Simulation summary

Calculations on the (110) surface of MoCoSi (F-43m) (5.8 Å film) with PET-OMat-S (machine-learned potential) yield a surface energy of 1.95 J/m².

Calculations on a TiSnS4(001) slab (#14) (film thickness 9.1 Å) with HSE06 hybrid DFT (remark: doubtful: it includes the strain energy of another functional's geometry) yield a surface energy of -0.37 J/m².

Calculations on the (100) surface of BaPt2Zn2 (I4/mmm) (8.6 Å film) with AM05 (remark: doubtful: it includes the strain energy of another functional's geometry) yield a surface energy of 1.21 J/m².

With DFT (PBEsol), we obtain for an ordered Ba0.5Sr0.5Se0.5Te0.5(11-20) slab (#160) (film thickness 9.3 Å) a surface energy of 0.61 J/m².